We ran RPBE//rev-vdW-DF2 on the reaction MoO2F2(g) + 3/2 Si2H6(g) → Mo(s) + SiF2(g) + 2 SiO(g) + 9/2 H2(g) (remark: this method missed its lab check, putting depositions too far uphill) and found that its electronic reaction energy is 2.37 eV, its reaction free energy with each gas at 1 bar (200 °C) is -0.82 eV, its reaction free energy with each gas at 1 bar (300 °C) is -1.43 eV and its reaction free energy with each gas at 1 bar (400 °C) is -2.04 eV.
When the reaction Ru(acac)2(CO)2(g) + 5 H2(g) → Ru(s) + 6 CO(g) + 6 CH4(g) (acac: acetylacetonate) is calculated with RPBE//rev-vdW-DF2 (remark: this method missed its lab check, putting depositions too far uphill), the electronic reaction energy is -0.15 eV, the reaction free energy with each gas at 1 bar (200 °C) is -4.80 eV, the reaction free energy with each gas at 1 bar (300 °C) is -5.79 eV and the reaction free energy with each gas at 1 bar (400 °C) is -6.75 eV.
We ran optB88-vdW//rev-vdW-DF2 on the reaction Rh(Me-amd)(CO)2(g) + 2 NH3(g) → Rh(s) + 4 HCN(g) + 2 CO(g) + 11/2 H2(g) (Me-amd: N,N'-dimethylacetamidinate) (remark: this method missed its lab check, putting depositions too far uphill) and found that its electronic reaction energy is 8.80 eV, its reaction free energy with each gas at 1 bar (200 °C) is 1.85 eV, its reaction free energy with each gas at 1 bar (300 °C) is 0.71 eV and its reaction free energy with each gas at 1 bar (400 °C) is -0.44 eV.